First-principles data

| compound | space group | case | functional | formation enthalpy [eV] |
|---|---|---|---|---|
| CaZrAu2Ga2 | P-6m2, #187 | neutral point defect V_Zr, Zr-rich | r2SCAN meta-GGA | 2.3 |
| CaVO2 | R-3m, #166 | neutral point defect Vac_O, O-rich | r2SCAN+U | 6.6 |
| Y2MgIr2 | Immm, #71 | neutral point defect V_Y, Y-rich | r2SCAN meta-GGA | 3.6 |
| LiVSiO4 | Cmcm | neutral Si vacancy, Si-rich | r2SCAN+U | 6.4 |
| Th2Pd | I4/mcm, #140 | neutral point defect V_Th, Th-rich | r2SCAN meta-GGA | 2.6 |
| Ba3GeO5 | I4/mcm, #140 | neutral point defect V_Ge, Ge-rich | r2SCAN meta-GGA | 9.3 |
| Y4BiSe2 | Cmcm | neutral Se vacancy, Se-rich | r2SCAN+rVV10 | 4.5 |
| Ta5Si3N | P63/mcm, #193 | neutral point defect V_N, N-rich | r2SCAN meta-GGA | 1.7 |
| high-temperature clinoenstatite (MgSiO3) | C2/c | neutral O vacancy, O-rich | r2SCAN meta-GGA | 6.0 |
| Ba3Ag2S4 | C2/m, #12 | neutral point defect V_Ag, Ag-rich | r2SCAN meta-GGA | 1.2 |
| Cu2CdSiTe2S2 | C2, #5 | neutral point defect V_Cu, Cu-rich | r2SCAN meta-GGA | 0.2 |
| Mg3CdSe4 | Pmn21, #31 | neutral point defect V_Se, Se-rich | r2SCAN+rVV10 | 3.8 |
| MgFeCrO4 | P4122 | neutral O vacancy, O-rich | r2SCANh | 5.3 |
| NaSr2Pd | C2/m, #12 | neutral point defect V_Sr, Sr-rich | r2SCAN meta-GGA | 1.4 |
| InGeSe | R-3m, #166 | neutral point defect V_In, In-rich | r2SCAN meta-GGA | 2.8 |
| Ag2GeTeO6 | R3, #146 | neutral point defect V_O, O-rich | r2SCAN meta-GGA | 2.2 |
| Cu2Ga2TeSe3 | C2, #5 | neutral point defect V_Cu, Cu-rich | r2SCAN+rVV10 | 0.1 |
| Bi4O7 | P-1, #2 | neutral point defect V_O, O-rich | r2SCAN meta-GGA | 0.9 |
| Hg2CdTe2S | Cmc21, #36 | neutral point defect V_Hg, Hg-rich | r2SCAN+rVV10 | 1.6 |
| Cs2Te | Fm-3m | neutral Te vacancy, Te-rich | r2SCAN+rVV10 | 4.0 |
| Cu2HgSnTe2Se2 | C2, #5 | neutral point defect V_Cu, Cu-rich | r2SCAN+rVV10 | 0.3 |
| ZnNiGe2O6 | C2/c, #15 | neutral point defect V_O, O-rich | r2SCAN+U | 3.6 |
| AgGa3As2Te2 | P-4m2 | neutral Ga vacancy, Ga-rich | r2SCAN+rVV10 | 1.7 |
| Y4CuTe | Pnma | neutral Cu vacancy, Cu-rich | r2SCAN+rVV10 | 1.1 |
| InNbO4 | P2/c | neutral O vacancy, O-rich | r2SCAN meta-GGA | 4.7 |
| La2Ag5Al5 | Pmmm, #47 | neutral point defect V_Al, Al-rich | DFT (PBEsol) | 1.7 |
| Ag3BiSe4 | C2/m, #12 | neutral point defect V_Se, Se-rich | r2SCAN+rVV10 | 1.0 |
| BaSrMo2O6 | Fm-3m | neutral O vacancy, O-rich | r2SCAN meta-GGA | 5.7 |
| Ta4Ni2N | Fd-3m, #227 | neutral point defect V_N, N-rich | r2SCAN meta-GGA | 4.4 |
| Sc3Al5O12 | Ia-3d | neutral O vacancy, O-rich | r2SCAN meta-GGA | 6.6 |
| beta-InGaO3 | - | neutral point defect V_O, O-rich | r2SCAN meta-GGA | 4.3 |
| double perovskite Ba2CoWO6 | - | neutral point defect V_O, O-rich | r2SCAN meta-GGA | 5.2 |